PET-OMat-S (machine-learned potential) run on rhombohedral indium gallium aluminum nitride In2Ga2AlN5 (space group R3m) finished: E_f = -0.39 eV per atom
RPBE run on SnO2 (space group I-4) (remark: doubtful: it includes the strain energy of another functional's geometry) finished: E_f = -1.16 eV per atom [expt.: SnO2 (rutile, P42/mnm): formation enthalpy -138.8 kcal/mol]